We ran r²SCAN on TmCd₂ (P6/mmm) and found that its mean atoms-in-molecules (AIM) basin volume for Tm is 18.4 Å^3 and its mean atoms-in-molecules (AIM) basin volume for Cd is 25.9 Å^3. When AgSn3Se4 (I4/mmm) is calculated with r2SCAN+rVV10, the average Bader charge of Ag is 0.39 e, the average Bader charge of Sn is 0.98 e and the average Bader charge of Se is -0.83 e. We ran r²SCAN on KP₄N₇ (Pnma) and found that its bulk modulus B0 is 127 GPa. We ran r²SCAN on NiCuSn₂ (P3̄m1) and found that its average Bader charge of Ni is -0.46 e, its average Bader charge of Cu is -0.25 e and its average Bader charge of Sn is 0.36 e. We ran r²SCAN on famatinite-type Cu₃AsSe₄ and found that its plasma frequency ωp is 1.86 eV, its rms electron group velocity at EF is 3.50 ×10⁵ m/s, its λ × ρ0 is 51.4 ×10⁻¹⁶ Ω m², its lowest free-carrier plasma energy is 1.70 eV, its largest principal value of ωp is 1.94 eV and its resistivity scaling figure of merit ρλ for the best axis is 48.3 ×10⁻¹⁶ Ω m². When Y₃SeO₇ (C222₁) is calculated with r²SCAN, the L* is 45, the color coordinate a* is -1, the CIELAB b* is -1 and the chroma in the CIE L*a*b* colour space is 1. When RaLa₂PdO₅ (P4/mbm) is calculated with r2SCAN shifted to the HSE06 gap, the long-wavelength index of refraction is 2.16, the high-frequency dielectric constant is 4.68, the refractive index at a wavelength of 589 nm is 2.22, the Δn (long-wavelength limit) is 0.054, the optical anisotropy Δn (589 nm) is 0.067 and the νd is 28. When CsIrZnH₆ (P312) is calculated with r²SCAN, the average Bader charge of Cs is 0.83 e, the average Bader charge of Ir is 0.15 e, the average Bader charge of Zn is 0.94 e and the average Bader charge of H is -0.32 e.